With ωB97X-D3(BJ), we obtain for gaseous AuMe3(PMe3)⁺ (doublet, cation of: trimethyl(trimethylphosphine)gold) a θ_max(C–Au–P) of 178 deg.